r2SCAN-L predicts that Ir2AgAuSn8 [I4/mmm] has a volume of 23.7 Å³/atom.

WC gives TaNi5 [P-62m] (under uniaxial strain of -4.5% in the [0001] direction, other dimensions fixed) a density of states within about 0.2 eV of the Fermi level of 0.706 states/eV per atom.

DFT (PBEsol) gives ordered Hf0.25Zr0.25Ti0.5N [Pmm2] a density of states within about 0.2 eV of the Fermi level of 0.277 states/eV per atom, a shear modulus (Hill average) of 155.0 GPa, a Young's modulus (Hill average) of 391.7 GPa, a Poisson's ratio (Hill average) of 0.263, a longitudinal speed of sound in a polycrystal of 7.600 km/s and a transverse speed of sound in a polycrystal of 4.308 km/s.

vdW-DF2 predicts that L12 TiIr3 has a density of states within about 0.2 eV of the Fermi level of 0.835 states/eV per atom and a mean Fermi velocity of 4.271 10⁵ m/s.

MACE-MPA-0 (machine-learned potential) predicts that ordered Ge0.125Si0.875 [Pmm2] (under uniaxial strain of +3% in the [001] direction, other dimensions fixed) has an energy relative to the unstrained cell of 7.330 meV/atom and a uniaxial stress, positive in tension of 3.789 GPa.

vdW-DF3-opt2 gives Hg3S2Se [Immm] a formation energy of -0.09 eV/atom.

vdW-DF-cx predicts that In2GaP2Sb [P3m1] has a density of states within about 0.2 eV of the Fermi level of 0.101 states/eV per atom.

DFT (r2SCAN) gives Zr2TiNb6 [Fmmm] (at 9 GPa) a volume of 17.9 Å³/atom.